Simulation summary

formula  symmetry  case  theory  remark  calculated electronic band gap [eV]  expt.
Cd₂Sb₂Zn  No. 156  in the unit cell of Mg₂ZnSb₂  DFT (PBEsol)  -  0.0  -
Mg₇Zn  No. 187  -  DFT (r2SCAN)  -  0.0  -
titanite-type CaGe₂O₅  No. 15  at 8 GPa  MVS  -  4.3  -
Mg₃Pb₂S₄Se  No. 160  -  hybrid DFT (HSE06)  -  1.5  -
CSi₄Sn  No. 44  biaxially strained by -3.6% in the (001) plane  DFT (PBEsol)  -  0.0  -
6H-SiC  P63mc  +0.75% shear strain between [1-100] and [11-20]  hybrid DFT (HSE06)  -  2.9  unstrained SiC (6H, P63mc): band gap = 2.86 eV (300 K)
BaIn  No. 63  -  hybrid DFT (HSE06)  doubtful: it relaxed to a cell whose proportions differ from the given one's by over 8%  0.0  -
AlCd₄O₇Sc  No. 194  in the unit cell of Zn₄ScAlO₇  hybrid DFT (HSE06)  -  2.3  -